r2SCAN meta-GGA predicts that an In atom (bonded to 5 O; to 6 O without the defect; 2.43 Å from the defect) at an O vacancy (charge 0; the missing O was bonded to 1 In, 1 Ga and 1 Zn; nearest metals Ga at 1.6 Å, In at 2.4 Å, Zn at 2.5 Å, Zn at 2.8 Å and In at 3.0 Å) in melt-quenched amorphous InGaZnO₄ (quench rate 270 K/ps) (remark: such values missed their lab check, which had only other elements; a learned potential made the glass; it may ionize in a larger cell; the sign means little, as η is near 1) has a QCC C_Q for In-115 of 283 MHz and a quadrupolar asymmetry parameter ηQ of 0.94.